formula, space group, system, method, remark, result
a-InGaZnO₄ cooled at a rate of 270 × 10¹² K/s, -, "O atom (bonded to 2 In, 1 Ga and 1 Zn; 3.35 Å from the defect) at an O vacancy holding one H (charge +1; as H on metal; the missing O was bonded to 2 In, 1 Ga and 1 Zn; nearest metals Ga at 1.8 Å, In at 2.2 Å, In at 2.3 Å, Zn at 2.4 Å and In at 3.6 Å)", r²SCAN, "not checked against measurements; a learned potential made the glass; without the cell's charged background, about 0.2 eV higher per unit of positive charge; with the core hole its sign may differ", "initial-state ΔBE(O 1s) vs. the O mean in the defect-free film 0.05 eV; initial-state contribution to the O 1s binding energy shift, referenced to the same atom with no defect present 0.13 eV"
cubic Ir, "Fm-3m, No. 225", "Ir vacancy at the 60° 1/2⟨110⟩ dislocation, b = 1/2⟨110⟩, line direction ⟨110⟩, slip plane (111), defect spacing of 8.1 Å along the line", GGA-PBEsol, the same calculation in r2SCAN missed its lab check in other metals, "segregation energy to the dislocation, sign chosen so that positive means attraction 1.01 eV"
rhombohedral LaAlO₃, "R-3c, No. 167", "Mg_Al-N_O complex, charge +3, C1 symmetry, atom: the defect's N, with 2 O, 1 Mg and 2 La as neighbours", r²SCAN, "the defect has a further local mode, which wasn't calculated", largest principal self-force constant with all other atoms frozen 40.4 eV/Å²; on-site force constant along the intermediate principal axis (all other atoms fixed) 29.2 eV/Å²; minimum principal value of the onsite force-constant tensor Φ_ii (all other atoms clamped) 13.6 eV/Å²
reaction Hf(N(CH3)2)2(NH)* → Hf(N(CH3)2)(NH)* + N(CH3)2* on Hf/N-terminated HfN(100), -, -, RPBE//rev-vdW-DF2, this method puts whole depositions too far uphill; the program warned about an electronic state, ΔE_r (each adsorbed species calculated separately) 0.12 eV
amorphous WO3 with 4.1 OH per nm² (a model of tungsten's native oxide), -, "reaction Hf(OtBu)4 → Hf(OtBu)3* + OtBu* (Hf(OtBu)4 = tetrakis(tert-butoxo)hafnium), 1.46 nm² cell", r²SCAN+rVV10, not checked against measurements; one patch of a glass that a learned potential made, adsorbed-product state energy with respect to the isolated reactants -1.61 eV
gas-phase reaction Sn(OH)3 → Sn(OH)2 + OH, -, -, a collision-limit estimate on CCSD(T)//PBE0-D3(BJ), not checked against measurements, log₁₀ of the upper-bound high-pressure-limit rate coefficient in s⁻¹ at 200 °C -1.9; log₁₀ of the upper-bound high-pressure-limit rate coefficient in s⁻¹ at 300 °C 1.4; log₁₀ of the upper-bound high-pressure-limit rate coefficient in s⁻¹ at 400 °C 3.6
bare Mo(110), -, "C atom (bonded to 3 H and Pt, and to 2 Mo of the surface) of intact adsorbed Pt(MeCp)Me3, coverage 0.89 per nm²", r²SCAN ΔSCF on r²SCAN+rVV10 geometries, "not checked against measurements; partly dissociated, with a bond stretched by over 18%", "C 1s BE shift (adsorbate-free surface WF added, ref. C bonded to 3 H and Pt in MeCpPtMe3 gas) -0.69 eV; initial-state part of the C 1s shift (relative to C bonded to 3 H and Pt in gaseous Pt(MeCp)Me3, after adding the adsorbate-free surface's work function) 1.96 eV; final-state (screening) part of the C 1s shift (relative to C bonded to 3 H and Pt in gaseous Pt(MeCp)Me3, after adding the adsorbate-free surface's work function) -2.65 eV"
zinc blende Si₀.₅Ge₀.₅, -, "B_Ge-V_Si complex, an ordered alloy, charge 0, spin 1/2, about Cs symmetry, nucleus: Ge with 3 Si at 2.41 to 2.48 Å, 3.69 Å from the atom with the most spin, mean of 2 alike", r²SCAN on HSE06 geometries, "rough, as it's sensitive to the k-mesh; the isotropic part lacks core polarization", a_iso(⁷³Ge) -35.3 MHz; uniaxial part (A∥ − A_iso)/2 of the Ge-73 hyperfine tensor -2.01 MHz
N migration toward the Si-terminated (10-12) face of TaSi₂ from below, -, "1.0 N atoms/nm², from the lowest-energy site at a depth of 2.15–4.3 Å to the lowest-energy site within 2.15 Å below the surface", rev-vdW-DF2 + harmonic transition-state theory, "not checked against measurements; rough, as the saddle is mainly a motion of other atoms; the saddle leads to a state with a displaced host atom", decadic logarithm of the 200 °C rate coefficient in s⁻¹ 8.9; decadic logarithm of the 300 °C rate coefficient in s⁻¹ 9.7; decadic logarithm of the 400 °C rate coefficient in s⁻¹ 10.2
(101) surface of α-cristobalite SiO₂ with 4.9 Q³ silanols/nm², -, "band of the bend of OH bonded to Hf and Si (mixed with the bend of OH bonded to Si; motion of the slab's own bonds; 2 modes per cell) at the reacting site after the step Hf-O-H* + SiH3(NiPr2) → Hf-O-SiH3* + HNiPr2 (earlier: HfCl4 binds at O-H and loses Cl as HCl, then H2O replaces the grafted group's Cl with OH, releasing HCl (three times)), cell covering 1.6 square nanometres", r²SCAN+rVV10, not checked against measurements; the product may have lower forms, out-of-plane IR intensity per cell 8.9 km/mol
single zinc atom substituted into the tungsten lattice 4.4 Å beneath the (110) face, -, -, BEEF-vdW on rescaled rev-vdW-DF2 geometries, the same calculation in rev-vdW-DF2 missed its lab check on pure metals, Zn_W defect formation energy with chemical potentials from solid Zn and solid W 1.20 eV
gaseous HfCl3(O2CH), -, name: trichloro(formato)hafnium, ωB97M-V//ωB97X-D3(BJ), -, "E(cation, optimized) − E(cation, neutral geometry) -0.94 eV; energy change on structural relaxation of the anion after vertical electron attachment -0.48 eV"